Relaxed structures from a DFT study of the aqueous equilibrium [Rh(H2O)6]³⁺ + C2O4²⁻ ⇌ [Rh(C2O4)(H2O)4]⁺ + 2 H2O; ligand, in any protonation state: oxalate

They can include metastable forms and fragments. Learned potentials proposed many of the starting structures.

A dissolved species (2 C, 8 H, 8 O and 1 Rh atoms, charge +1, singlet), relaxed in B3LYP-D4 in a continuum of water:
19
pbc="F F F"
Rh -0.185 -0.281 0.223
O -0.437 1.627 -0.283
C 0.526 2.1 -1.018
O 0.57 3.244 -1.441
C 1.665 1.082 -1.337
O 1.499 -0.101 -0.824
O 2.625 1.408 -2.016
O -1.945 -0.367 1.343
O 0.101 -2.295 0.704
O 0.816 0.246 1.933
O -1.194 -0.88 -1.456
H 0.497 -2.417 1.586
H 1.712 0.584 1.748
H -1.726 -0.157 -1.839
H -2.564 0.351 1.119
H 0.702 -2.745 0.084
H 0.364 0.952 2.431
H -2.443 -1.194 1.209
H -0.584 -1.156 -2.166

A dissolved species (2 C, 8 H, 8 O and 1 Rh atoms, charge +1, singlet), relaxed in B3LYP-D4 in a continuum of water:
19
pbc="F F F"
Rh 0.202 -0.006 0.137
O -0.77 -1.216 -1.112
C -1.853 -0.691 -1.601
O -2.598 -1.257 -2.386
C -2.159 0.758 -1.11
O -1.29 1.247 -0.277
O -3.149 1.357 -1.5
O 1.698 -1.391 0.578
O 1.232 0.737 -1.473
O 1.203 1.338 1.38
O -0.919 -0.746 1.686
H 2.595 -1.01 0.558
H 1.714 -2.138 -0.047
H 1.665 0.039 -1.998
H 1.941 1.353 -1.211
H 1.491 0.944 2.223
H 0.651 2.103 1.622
H -1.233 -0.047 2.289
H -0.421 -1.374 2.242

A dissolved species (2 C, 8 H, 8 O and 1 Rh atoms, charge +1, singlet), relaxed in B3LYP-D4 in a continuum of water:
19
pbc="F F F"
Rh 0.129 -0.077 0.194
O 0.134 1.441 -1.095
C -0.381 1.138 -2.249
O -0.486 1.921 -3.181
C -0.875 -0.335 -2.382
O -0.717 -1.063 -1.317
O -1.37 -0.739 -3.423
O -1.736 0.51 0.808
O 0.111 -1.738 1.458
O 1.075 1.009 1.704
O 1.961 -0.648 -0.533
H -1.747 1.42 1.157
H -2.09 -0.052 1.522
H 0.149 -1.517 2.406
H -0.687 -2.285 1.345
H 0.656 0.911 2.579
H 1.08 1.966 1.521
H 2.699 -0.249 -0.036
H 2.095 -1.612 -0.478

A dissolved species with 12 outer waters (2 C, 32 H, 20 O and 1 Rh atoms, charge +1, singlet), relaxed in B3LYP-D4 in a continuum of water:
55
pbc="F F F"
Rh 0.288 -0.074 0.139
O -0.158 1.863 -0.072
C 0.733 2.55 -0.693
O 0.673 3.769 -0.848
C 1.919 1.716 -1.256
O 1.899 0.465 -0.946
O 2.779 2.245 -1.959
O -1.393 -0.493 1.287
O 0.758 -2.078 0.26
O 1.252 0.365 1.876
O -0.759 -0.527 -1.563
H 1.248 -2.349 1.083
H 2.213 0.088 1.873
H -1.509 0.143 -1.684
H -1.951 0.338 1.337
H 1.294 -2.37 -0.537
H 1.189 1.331 2.144
H -1.942 -1.179 0.817
H -0.189 -0.562 -2.382
O -2.81 1.097 -1.591
H -2.821 1.411 -0.661
H -3.563 0.462 -1.641
O -2.763 1.787 1.184
H -3.588 1.925 1.672
H -2.226 2.606 1.31
O 1.863 -2.73 2.614
H 1.961 -3.673 2.815
H 1.065 -2.417 3.116
O 3.657 -0.726 2.008
H 3.202 -1.565 2.25
H 4.045 -0.89 1.134
O -2.608 -2.244 -0.349
H -2.518 -3.198 -0.201
H -1.913 -2.002 -0.995
O 1.043 2.868 2.689
H 0.24 3.318 2.335
H 0.958 2.909 3.653
O 2.953 0.68 -4.273
H 3.755 0.137 -4.324
H 3.07 1.232 -3.47
O 0.855 -0.916 -3.632
H 1.599 -0.312 -3.899
H 0.453 -1.232 -4.456
O -4.714 -0.92 -1.591
H -4.094 -1.504 -1.099
H -5.45 -0.761 -0.981
O -1.146 4.065 1.443
H -0.682 4.191 0.589
H -1.464 4.942 1.708
O -0.408 -1.681 3.682
H -0.801 -1.251 2.891
H -1.073 -2.321 3.977
O 2.059 -2.733 -1.937
H 1.633 -2.155 -2.616
H 1.888 -3.641 -2.229
